compound  space group  system  theory  remark  result
PtMg₃  P6₃/mmc, No. 194  -  RPBE  -  RPBE adsorption energy of H -0.16 eV
umangite (Cu₃Se₂)  -  (301) slab, slab: large  RPBE  -  RPBE adsorption energy of H 0.27 eV; ΔE_ads(CO) at the RPBE level -0.37 eV; relative adsorption energy E_ad(H) − E_ad(CO) at the RPBE level 0.64 eV
AlGa₂Sc  P4/mmm, No. 123  (111) slab, slab: large  RPBE  -  RPBE adsorption energy of H -0.17 eV; ΔE_ads(CO) at the RPBE level -0.76 eV; relative adsorption energy E_ad(H) − E_ad(CO) at the RPBE level 0.60 eV
Be₃Pt₂Pd₂  I4/mmm, No. 139  (001) slab  RPBE  -  RPBE adsorption energy of H -0.24 eV; RPBE adsorption energy of S -0.81 eV; ΔE_H* − ΔE_S* (RPBE) 0.57 eV
WPd₂Te₆  P3̄1m, No. 162  (0001) slab, slab: large  RPBE  -  RPBE adsorption energy of H 0.22 eV; ΔE_ads(OOH) at the RPBE level 4.31 eV; relative adsorption energy E_ad(H) − E_ad(OOH) at the RPBE level -4.09 eV
Pt3Al  P4/mbm  (101) surface  RPBE  -  RPBE adsorption energy of H -0.45 eV; ΔE_ads(OH) at the RPBE level 0.00 eV; relative adsorption energy E_ad(H) − E_ad(OH) at the RPBE level -0.45 eV
Ti₂HfScN₄  R3m, No. 160  (011̄8) slab  RPBE  -  RPBE adsorption energy of H -0.30 eV
SnPbPd₃Ge  Pnma, No. 62  (001) slab, slab: large  RPBE  -  RPBE adsorption energy of H 0.15 eV; ΔE_ads(CO) at the RPBE level -0.70 eV; relative adsorption energy E_ad(H) − E_ad(CO) at the RPBE level 0.86 eV
TlPt₄Pd₂Mg₅  P4/mmm, No. 123  (001) slab  RPBE  -  RPBE adsorption energy of H 0.03 eV
IrSb₂  P2₁/c, No. 14  (100) slab  RPBE  -  RPBE adsorption energy of H -0.32 eV
Al₃ZnCu₂RhNi  R3m, No. 160  -  RPBE  -  RPBE adsorption energy of H -0.14 eV
Na2CaNi  Cmcm  (010) surface, slab: large  RPBE  -  RPBE adsorption energy of H 0.21 eV; ΔE_ads(CO) at the RPBE level -0.13 eV; relative adsorption energy E_ad(H) − E_ad(CO) at the RPBE level 0.33 eV
Ni₁₆Fe₇B₆  I4/mmm, No. 139  (101) slab  RPBE  -  RPBE adsorption energy of H -0.54 eV; ΔE_ads(OH) at the RPBE level -0.30 eV; relative adsorption energy E_ad(H) − E_ad(OH) at the RPBE level -0.25 eV
SiTe3  Pnma  (010) surface  RPBE  relaxed again to a c axis 20% longer than its try's  RPBE adsorption energy of H -0.37 eV
Co5Ir2  C2/m  (31-1) surface  RPBE  -  RPBE adsorption energy of H -0.49 eV; RPBE adsorption energy of S -1.77 eV; ΔE_H* − ΔE_S* (RPBE) 1.28 eV
Cu8As3Se  Pmma  (001) surface, slab: large  RPBE  -  RPBE adsorption energy of H 0.10 eV; ΔE_ads(CO) at the RPBE level -0.41 eV; relative adsorption energy E_ad(H) − E_ad(CO) at the RPBE level 0.51 eV
PdW₃  P4/nmm, No. 129  (001) slab  RPBE  -  RPBE adsorption energy of H -0.37 eV
Zn₃Ru  I4/mmm, No. 139  (114) slab  RPBE  -  RPBE adsorption energy of H -0.49 eV; RPBE adsorption energy of S -1.19 eV; ΔE_H* − ΔE_S* (RPBE) 0.70 eV
B2 cobalt aluminide  Pm3̄m, No. 221  (110) slab  RPBE  -  RPBE adsorption energy of H -0.59 eV
NiIrSi4  P4/mmm  (101) surface, slab: large  RPBE  -  RPBE adsorption energy of H 0.04 eV
Ti₃ScC₃N  P4/nmm, No. 129  (001) slab, slab: large  RPBE  -  RPBE adsorption energy of H -0.24 eV
Th3As5S  C2/m  (001) surface  RPBE  -  RPBE adsorption energy of H -0.01 eV; ΔE_ads(OH) at the RPBE level -0.08 eV; relative adsorption energy E_ad(H) − E_ad(OH) at the RPBE level 0.07 eV
MnTa3S6  P6322  (0001) surface, slab: large  RPBE  -  RPBE adsorption energy of H -0.16 eV
BiCoS  P213  -  RPBE  -  RPBE adsorption energy of H 0.17 eV